a single silicon vacancy near the boundary between SiO₂ and (001) Si₀.₇₅Ge₀.₂₅ epitaxially strained to Si (3.5 Å deep in Si₀.₇₅Ge₀.₂₅ from interface 1, site coordinated by 1 Ge and 3 Si) was studied in HSE06 hybrid DFT (remark: one site in one model; one charge is only metastable; a nearby site is lower; a lower state of another sort isn't counted; includes a wider rearrangement of the stack; this method missed its lab check; includes rebonding), where its Franck–Condon (vertical) charge transition level, +1 → 0, above the Si₀.₇₅Ge₀.₂₅ valence band edge equals 0.03 eV, its E_rel (q: +1 → 0, after the vertical transition) equals 0.41 eV and its mass-weighted distortion ΔQ (+1/0) equals 19.6 amu^½ Å.
Within HSE06 hybrid DFT, interstitial H near the interface of pseudomorphic Si on Si0.75Ge0.25(001) (6.8 Å deep in the Si from interface 1, bonds to 2 Si at charge +1 vs. 1 Si at charge -1) (remark: one site in one model; a metastable level; its depth differs with its charge; this method missed its lab check; includes rebonding) is found to have a Franck–Condon (vertical) charge transition level, 0 → +1, above the Si₀.₇₅Ge₀.₂₅ valence band edge of 0.65 eV, an E_rel (q: 0 → +1, after the vertical transition) of 0.05 eV and a mass-weighted distortion ΔQ (+1/0) of 5.3 amu^½ Å.